{"formula": "ordered Hf0.25Zr0.5Ti0.25N", "sg": "P2/m", "case": "neutral N vacancy defect (VN) (next to 1 Hf, 2 Ti and 3 Zr), 32-atom cell", "xc": "PBEsol", "DOS within ~0.4 eV of E_F [states/eV per atom]": 0.357}
{"formula": "ordered Ga0.25Al0.75As", "sg": "C2/m", "case": "under -1.2% of biaxial strain in the (11-20) plane", "xc": "PBE", "DOS within ~0.4 eV of E_F [states/eV per atom]": 0.291}
{"formula": "SrAl4", "sg": "I4/mmm", "xc": "r²SCAN", "DOS within ~0.4 eV of E_F [states/eV per atom]": 0.253}
{"formula": "ordered CuCoAs0.5Sb0.5", "sg": "P4mm", "xc": "PBE", "DOS within ~0.4 eV of E_F [states/eV per atom]": 0.702, "spin polarisation of the electronic states near the Fermi level [%]": 7.06, "largest local magnetic moment (spin contribution) [μB]": 0.241}
{"formula": "ZrMoTi6S16", "sg": "Immm", "xc": "PBEsol", "DOS within ~0.4 eV of E_F [states/eV per atom]": 0.360}
{"formula": "Ti2Cd", "sg": "I4/mmm", "xc": "PBE", "DOS within ~0.4 eV of E_F [states/eV per atom]": 0.791}
{"formula": "Li2AuGe", "sg": "F-43m", "case": "Ag atom occupying an Au lattice site (AgAu), 1 in 8", "xc": "PBE", "DOS within ~0.4 eV of E_F [states/eV per atom]": 0.252}
{"formula": "YTi2Ga4", "sg": "I4/mmm", "case": "Si atom occupying a Ga lattice site (SiGa), 25% Si", "xc": "WC", "DOS within ~0.4 eV of E_F [states/eV per atom]": 0.699}
{"formula": "InBi", "sg": "P4/nmm", "case": "Sn substituting for Bi, 12.5% Sn", "xc": "PBEsol", "DOS within ~0.4 eV of E_F [states/eV per atom]": 0.397}
{"formula": "Ni3C", "sg": "R-3c", "case": "Au substituting for Ni, 1 in 24", "xc": "PBE", "DOS within ~0.4 eV of E_F [states/eV per atom]": 0.565}
{"formula": "TaW3Si8", "sg": "Pmmm", "xc": "LDA", "DOS within ~0.4 eV of E_F [states/eV per atom]": 0.217}
{"formula": "ordered GaAs0.5Sb0.5", "sg": "R3m", "xc": "r²SCAN+SOC", "remark": "doubtful", "DOS within ~0.4 eV of E_F [states/eV per atom]": 0.028}
{"formula": "ordered Zr0.5Ti0.5N", "sg": "R-3m", "xc": "LAK", "DOS within ~0.4 eV of E_F [states/eV per atom]": 0.379}
{"formula": "hcp Mg", "sg": "P63/mmc", "xc": "r²SCAN", "DOS within ~0.4 eV of E_F [states/eV per atom]": 0.349}
{"formula": "body-centered cubic K", "xc": "PBEsol", "DOS within ~0.4 eV of E_F [states/eV per atom]": 0.774}
{"formula": "ordered Hf0.5Zr0.5C", "sg": "R-3m", "xc": "revPBE", "remark": "doubtful", "DOS within ~0.4 eV of E_F [states/eV per atom]": 0.141}